DFT results

crystal; symmetry; functional; total magnetic moment per atom [Bohr magnetons per atom]
CaPdH2; P4/mmm; r2SCAN+rVV10; 0.00